Computed values

Q: What does r²SCAN+rVV10 give for polar orthorhombic (Pca21) HfO2 with B on 6.25% of the cation sites and compensating vacancies on 1.56% of the O sites (stress-free, one quasi-random Hf30B2O63 cell)?
A: The effective CN of B is 3.0, the average bond length lav of B is 1.389 Å, the effective CN of Hf is 6.6, the average bond length lav of Hf is 2.125 Å, the effective CN of O is 3.1 and the average bond length lav of O is 2.052 Å.

Task: estimate the B2GP-PLYP-D3(BJ)//ωB97X-D3(BJ) result for the gas-phase dissociative electron attachment e⁻ + C2F3I → C2F3⁻ + I (parent molecule: trifluoroiodoethylene) (remark: not checked against measurements).
Answer: 0 K thermochemical threshold energy 0.55 eV

Q: What does r²SCAN+rVV10 give for the reaction [C5H7O2]* + HfCp2Cl2 → Cl* + [C5H7O2]Hf(C5H5)2Cl* (HfCp2Cl2 = dichlorobis(cyclopentadienyl)hafnium) at a full inhibitor layer of acetylacetone (enol) (bound by Hacac → C5H7O2* + ½ H2; 2.5 per nm²), less one molecule per cell, on clean (0001) facet of Ru (1.57 nm² cell)?
A: The reacting Hf–O bond distance at the saddle point is 2.70 Å, the reacting Hf–Cl bond distance at the saddle point is 2.63 Å and the reacting Cl–Ru bond distance at the saddle point is 2.62 Å.

Q: What does one-shot HSE06 on r²SCAN+rVV10 orbitals and geometries give for a freestanding ZrO2 membrane with (101) faces and 5 cation layers, derived from the tetragonal P42/nmc polymorph (indexed on a 3.6 × 3.6 × 5.2 Å cell, with 1 HCl taken up on each face per 45 Å² cell) (remark: not checked against measurements; sensitive to the arrangement of H; the k-mesh can miss a band edge)?
A: The ionization energy averaged over both surfaces is 8.34 eV, the Eea averaged over the two sides is 2.92 eV and the computed E_gap (counting any surface states) is 5.43 eV.

Q: What does a collision-limit estimate on ωB97M-V//PBE0-D3(BJ) give for the gas-phase reaction GaCl2(NEt2) → GaCl(NEt2) + Cl (remark: not checked against measurements)?
A: The log10 k∞ (s⁻¹), upper bound, 200 °C is -29.3, the log10 k∞ (s⁻¹), upper bound, 300 °C is -21.1 and the log10 k∞ (s⁻¹), upper bound, 400 °C is -15.4.

Task: estimate the r²SCAN-D4//PBE0-D3(BJ) result for the gas-phase reaction ZnCl(NHEt) → ZnCl(NH2) + C2H4 (remark: not checked against measurements).
Answer: ΔH‡ (298 K), one step 248.5 kJ/mol

Q: What does DD-PBE0 on HSE06 geometries give for the As_{Ga} defect in GaAs (charge +1, spin 1/2, about Td symmetry, nucleus: Ga with 4 As at 2.45 to 2.46 Å, 6.18 Å from the atom with the most spin, mean of 12 alike) (remark: the isotropic part lacks core polarization)?
A: The gallium-69 contact hyperfine constant is -0.83 MHz and the b(⁶⁹Ga) (axial hf term, A∥ = a + 2b) is -0.06 MHz.

Task: estimate the HSE06 on r²SCAN geometries result for an H atom (neighbours In at 1.73 Å (which has 4 O), In at 2.20 Å (5 O); nearest O at 2.26 and 2.60 Å) at interstitial H (charge -1; as H on metal; nearest metals In at 1.7 Å, In at 2.2 Å, Zn at 2.3 Å, Zn at 3.4 Å and In at 3.5 Å) in amorphous mixed oxide of indium, gallium and zinc in the atomic proportions 10:1:1 (remark: such values missed their lab check, which had only other elements; a learned potential made the glass; usually not the lowest form at this charge; includes a lasting rearrangement of the glass).
Answer: electric quadrupole coupling constant C_Q of the ²H nucleus 0.063 MHz and η (EFG) 0.19

Task: estimate the r²SCAN ΔSCF on r²SCAN+rVV10 geometries result for a Si atom (in H3OSi; bonded to 2 H and O, and to O of the surface) of the adsorbed product of the step O-SiH2I* + H2O → O-SiH2(OH)* + HI (earlier: SiH2I2 binds at O-H and loses I as HI) on hydroxylated α-cristobalite SiO2(101) (single silanols, 4.9 OH/nm²) (coverage 0.61 per nm²) (remark: its lab check passed, but had no case like this; the product may have lower forms).
Answer: Si 2p3/2 BE (vs. E_vac of the adsorbate-free surface, one-point calibration to experiment) 107.83 eV, Si 2p3/2 binding energy shift relative to the substrate peak -0.81 eV, Si 2p3/2 initial-state shift vs. the substrate line -1.01 eV and ΔBE_final(Si 2p3/2) vs. substrate peak 0.20 eV

Q: What does r²SCAN ΔSCF give for F on O's site in monoclinic HfO2 (P21/c) (charge -1, on the O site with 3 Hf at 2.04 to 2.14 Å, atom: F with 3 Hf at 2.16 to 2.26 Å and 6 O at 2.48 to 2.78 Å, part of the defect) (remark: such values missed their lab check, which had only other elements; less sure, as charge may have moved towards the hole)?
A: The F 1s core-level binding energy shift relative to substitutional F on the O site in charge state +1 is -0.72 eV and the final-state contribution to the F 1s core-level shift relative to F on the O site in charge state +1 is -0.12 eV.

Task: estimate the r²SCAN with semicore states result for an O atom (bonded to 1 In, 2 Ga and 1 Zn at 1.83 to 2.26 Å) in InGaZnO4 with an amorphous structure (defect-free, quenched sample 7) (remark: such values missed their lab check; a learned potential made the glass).
Answer: ¹⁷O NMR quadrupolar coupling parameter C_Q -2.46 MHz

Task: estimate the r²SCAN+rVV10 result for the etch step *GaCl + HCl(g) → *GaCl-Cl + H (on 1 N) (HCl splitting its H-Cl bond; once the site has reacted with 1 HCl) on (10-10) face of GaN with no preadsorbed species (0.99 nm² cell).
Answer: ZPE correction to the reactant adsorption energy 0.03 eV

Task: estimate the r²SCAN+rVV10 result for 4-atom Al nanocluster on adsorbate-free beta-Si3N4(0001) (lowest heaped or upright form) (remark: the surface is metastable, as it has a lower form).
Answer: shortest Al-Al internuclear distance in the cluster 2.45 Å, d_min to surface N 1.82 Å, total Hirshfeld spin moment of the cluster 0.0 μB and adhesion energy relative to the free cluster frozen in its supported geometry (positive = bound) 11.40 eV

Q: What does r²SCAN+rVV10 on r²SCAN geometries give for interstitially incorporated Cu in amorphous MgAl2O4 (charge 0, mean over cells' lowest sites) (remark: not checked against measurements; a learned potential made the glass)?
A: The formation energy in the Cu-rich limit (bulk Cu reference) is 2.83 eV and the E_sol (ref. free Cu atom) is -1.31 eV.

Task: estimate the HSE06 result for the (Co_{i} + C_{Si}) complex in Si (charge 0, spin 1/2, about C2v symmetry).
Answer: spin population summed over all C atoms -0.03 electrons, spin population summed over all Co atoms 1.14 electrons and spin population summed over all Si atoms -0.11 electrons

Task: estimate the BEEF-vdW on rescaled rev-vdW-DF2 geometries result for H diffusion into the Rh(100) surface (1.7 H atoms/nm², from its most stable site on the surface to that up to 2.15 Å deep).
Answer: overall classical barrier height (ZPE excluded) 1.06 eV

Q: What does HSE06 ΔSCF on r²SCAN geometries give for the V_{Si} defect in HfSiO4 (I41/amd) (charge -4, atom: O with 2 Hf at 1.93 to 1.97 Å, 1.7 Å from the defect) (remark: such values missed their lab check)?
A: The O 1s core-electron binding energy shift (ΔCEBE) relative to the pristine lattice is -3.31 eV.

Q: What does HSE06 give for RbAg5Se3 (P4/nbm) (r2SCAN structure) (remark: its Fermi surface is small, so slight doping could change this greatly)?
A: The ballistic conductance per unit area across the (001) plane is 0.00217 ×10¹⁵ S/m², the ballistic conductance per unit area across the (100) plane is 0.00299 ×10¹⁵ S/m², the ballistic conductance per unit area across the (110) plane is 0.00290 ×10¹⁵ S/m², the ballistic conductance per unit area across the (101) plane is 0.00286 ×10¹⁵ S/m² and the ballistic conductance per unit area across the (111) plane is 0.00284 ×10¹⁵ S/m².

Task: estimate the r²SCAN result for the surface vacancy on fcc Cu(331) (in a larger cell of 180 sites, ideal cut) (remark: not checked against measurements).
Answer: E_f (relative to bulk) 0.35 eV

Q: What does rev-vdW-DF2 give for RhF6_ads + H_ads → RhF5_ads + HF_ads over MnP-type RhSi(011) with Si termination (cell axes b < a < c) (remark: this method puts whole depositions too far uphill)?
A: The reaction energy with each species adsorbed separately is -1.18 eV.

Q: What does ωB97M-V with measured sublimation enthalpies and rev-vdW-DF2's formation energy of the solid give for the reaction Mo((CH3)3CN)2(N(CH3)2)2(g) + 8 SiHCl3(g) → MoSi2(s) + 6 SiCl4(g) + 2 CH3C(CH2)CH3(g) + 2 CH3NCH2(g) + 6 H2(g) + N2(g) (remark: this method missed its lab check)?
A: The change in enthalpy on reaction, ΔH, at 298 K is 0.24 eV.

Task: estimate the harmonic transition-state theory on optB88-vdW//rev-vdW-DF2 result for the dissociation of adsorbed BF2 into adsorbed BF and F on Ir(111) (remark: the same calculation in rev-vdW-DF2 missed its lab check on barriers).
Answer: log10 of the forward rate coefficient in s⁻¹ at 200 °C 1.7, log10 of the forward rate coefficient in s⁻¹ at 300 °C 3.5, log10 of the forward rate coefficient in s⁻¹ at 400 °C 4.8 and log₁₀(k_−1/s⁻¹), reverse step, per site with θ = 1 for each reacting adsorbate, T = 300 °C 10.3

Q: What does RPBE//rev-vdW-DF2 give for SiHI2 adsorbed on the Si-terminated TiSi(210) surface (b < c < a) (remark: the same calculation in rev-vdW-DF2 missed its lab check; a bond is so stretched that an adsorbate may be little more than its pieces; some starts fell apart, so it may be short-lived)?
A: The formation energy referenced to gas-phase HI, SiH4 and H2 is -2.05 eV.

Q: What does r²SCAN+rVV10//rev-vdW-DF2 give for SiH3Br adsorbed on Mo(111) (remark: the same calculation in rev-vdW-DF2 missed its lab check on binding energies)?
A: The Gibbs adsorption energy within the harmonic approximation at 200 °C and 10 Pa is -1.20 eV, the Gibbs adsorption energy within the harmonic approximation at 300 °C and 10 Pa is -0.96 eV and the Gibbs adsorption energy within the harmonic approximation at 400 °C and 10 Pa is -0.72 eV.